Simulation summary

formula, symmetry, theory, reciprocal of the direction-averaged inverse hole effective mass [m₀]
Ga8Se7S, P3m1, PBE+D3(BJ), 0.227
trigonal Be3HgS4, "P3m1, no. 156", PBE+D3(BJ), 0.698
trigonal ordered Ga0.5Al0.5P, "P3m1, no. 156", DFT-r2SCAN, 0.344
tetragonal Sc2MgO4, "I4/mmm, no. 139", DFT-PBE, 1.059